Simulation summary

BiTeOF$_{7}$ [Cc, monoclinic] | HSE06 hybrid DFT | V/N 17.6 Å³/atom
Sc$_{9}$Os$_{6}$Te$_{2}$ [P4mm, tetragonal] | r2SCAN meta-GGA | V/N 20.5 Å³/atom